First-principles data

Cd₆TeS₃Se₂ (Cm), biaxial ε_∥ = +0.5%, (001) plane
functional: r2SCAN
electron band mass: 0.12 m0

Al₂PAs (R3m), biaxial ε_∥ = -1%, (0001) plane
functional: LDA
electron band mass: 0.32 m0

BiAlO₃ (R3m), under 2.5 GPa
functional: PBE
electron band mass: 0.27 m0

ZnSnO₂ (P4mm)
functional: r2SCAN+D3(BJ)
electron band mass: 0.51 m0